Calculated properties

crystal & symmetry & system & theory & remark & result \\
\hline
WCs2ClBr5 & I4mm, tetragonal & - & HISS & doubtful: it relaxed to a cell whose proportions differ from the given one's by over 8% & density of states N(E) averaged over approximately EF ± 0.4 eV 0.008 states/eV per atom \\
Cr2SrP2 & I4/mmm, tetragonal & lanthanum at the strontium position (La_Sr), 1 out of 5 & AM05 & doubtful: it includes the strain energy of another functional's geometry & energy of substitution -0.66 eV \\
Al3Rh3Ir2CoTi3 & Imm2, orthorhombic & - & HSE & - & density of states N(E) averaged over approximately EF ± 0.4 eV 0.226 states/eV per atom; energy of mixing ΔE_mix (reference states: TiIrRhAl and TiCoRhAl, both in space group I-4m2) 68.44 meV per atom \\
Sc2YN3 & Cmcm, orthorhombic & (100) face, t_film = 17.1 Å & WC & - & ionization potential (IP) 3.35 eV \\
Cu2PdNi5Pt4 & I4mm, tetragonal & - & MACE-MPA-0 (machine-learned potential) & - & Hill shear modulus 79.55 GPa; polycrystalline Young's modulus (Hill) 210.7 GPa; highest zone-center phonon frequency of the computed cell 234.7 cm⁻¹; energy of mixing ΔE_mix (reference states: Pt2Pd3Cu and Pt2Ni3Cu, both in space group P4/mmm) -2.994 meV per atom; isotropic Poisson ratio (VRH) 0.324; vL (polycrystal) 4.718 km/s \\
MoO2 (molybdenum(IV) oxide) & - & (111)-oriented film, around 8 angstroms thick, outermost oxygen swapped out for sulfur & MGGAC & - & theoretical E_gap 0.26 eV \\
Pd6Sc3In2Y & Immm, orthorhombic & - & GGA-PBEsol & - & formation energy -0.83 eV atom⁻¹ \\
hexagonal WSi2 & P6222 & Au substituting for W, 1 in 9 & r2SCAN+SOC & - & energy of substitution 4.25 eV \\
ZnLaMg4 & Pmma, orthorhombic & - & OFR2 & - & density of states N(E) averaged over approximately EF ± 0.4 eV 0.552 states/eV per atom \\
RuMo2Nb3 & Cmmm, orthorhombic & - & GGA-PBEsol & - & B0 241 GPa \\
NbTa2O6 & P4_2/mnm, tetragonal & neutral niobium vacancy (V_Nb), simulation box of 36 atoms & r²SCAN & - & average displacement of first-nearest-neighbor atoms away from the defect site 0.092 angstrom; maximum host-atom displacement 0.117 angstrom \\
Mn4N3 & I4/mmm, tetragonal & chromium at the manganese position (Cr_Mn) (5-fold site), 1 out of 20 & PET-OMat-S (machine-learned potential) & - & energy of substitution -0.13 eV \\
ordered Ta0.5Nb0.5As0.125P0.875 & Cm, monoclinic & neutral tantalum-on-niobium antisite (Ta_Nb) (site 3 of 4), simulation box of 32 atoms & r²SCAN & - & average displacement of first-nearest-neighbor atoms away from the defect site -0.004 angstrom; maximum host-atom displacement 0.006 angstrom \\
Zr2NbIn & P4/mmm & (110) surface, 7.5 Å film & HSE12s+SOC & doubtful: it includes the strain energy of another functional's geometry & surface formation energy 1.79 J m⁻² \\
CaIr2B2 & Fddd & (010) surface, 6.9 Å film & r²SCAN & - & workfunction 4.37 eV \\
Pd18W2Mg3Li & I4mm, tetragonal & - & HSE & - & formation energy -0.41 eV atom⁻¹ \\
W2V5Ti & I4/mmm, tetragonal & scandium at the titanium position (Sc_Ti), 1 out of 4 & r2SCAN+SOC & - & energy of substitution 1.13 eV \\
CuRh5 & P4/mmm, tetragonal & - & PET-OMat-S (machine-learned potential) & - & formation energy 0.03 eV atom⁻¹ \\
Hf3GaN & Cmcm & (110) surface, 6.4 Å film & r²SCAN & - & theoretical E_gap 0.00 eV \\
BiCd2SbO6 & R3, rhombohedral & - & TM & - & V/N 13.7 Å³/atom \\
MoTaS3Se & P3m1, trigonal & - & HISS & - & density of states N(E) averaged over approximately EF ± 0.4 eV 0.284 states/eV per atom \\
ordered In0.5Ga1.5NAs & Cm, monoclinic & - & r2SCAN+D3(BJ) & - & density of states N(E) averaged over approximately EF ± 0.2 eV 0.157 states/eV per atom \\
Zn3Ba4Ge & Pmm2, orthorhombic & tin at the germanium position (Sn_Ge), 1 out of 4 & r2SCAN+D3(BJ) & - & density of states N(E) averaged over approximately EF ± 0.4 eV 0.861 states/eV per atom \\
hexagonal Sb2Te & P-3m1, trigonal & phosphorus at the tellurium position (P_Te) (6-fold site), 1 out of 12 & HSE06+D3(BJ) & doubtful: it includes the strain energy of another functional's geometry & energy of substitution 0.72 eV \\